Q: What does DFT-r2SCAN give for Pd3PtAl3Si [R3]?
A: The electric field gradient Vzz at Pt is -3.75 ×10²¹ V/m² and the quadrupole asymmetry parameter for platinum is 0.00.

Q: What does DFT-r2SCAN give for AuBPt2 [R3m, No. 160]?
A: The electric field gradient Vzz at Au is -18.0 ×10²¹ V/m², the quadrupole asymmetry parameter for gold is 0.00, the Au NQCC (absolute value) is 238 MHz and the highest ν_NQR(Au) is 119 MHz.

Q: What does r2SCAN+rVV10 give for AuS6Ta2 [C2/m, No. 12]?
A: The electric field gradient Vzz at Au is 14.9 ×10²¹ V/m², the quadrupole asymmetry parameter for gold is 0.21, the Au NQCC (absolute value) is 197 MHz and the highest ν_NQR(Au) is 99.2 MHz.

Q: What does DFT-r2SCAN give for NpOsPN [P4/nmm]?
A: The electric field gradient Vzz at Os is 25.5 ×10²¹ V/m², the quadrupole asymmetry parameter for osmium is 0.00, the Os NQCC (absolute value) is 531 MHz and the highest ν_NQR(Os) is 265 MHz.